First-principles data

Formula & System & Method & Remark & Quadrupole coupling eQVzz/h of ⁷⁵As [MHz] & Field-gradient asymmetry η & Net spin on the atom (in its Voronoi cell) [electrons] & Net s spin on the atom (in its PAW sphere) [electrons] & Net p spin on the atom (in its PAW sphere) [electrons] \\
\hline
gallium monoarsenide & N-on-As substitution next to an O-on-As substitution, charge 0, spin 1/2, about Cs symmetry, nucleus: As with 4 Ga at 2.45 to 2.48 Å, 5.65 Å from the atom with the most spin & HSE06 & this charge is never the stable one & 16.7 & 0.12 & 0.015 & 0.001 & 0.008 \\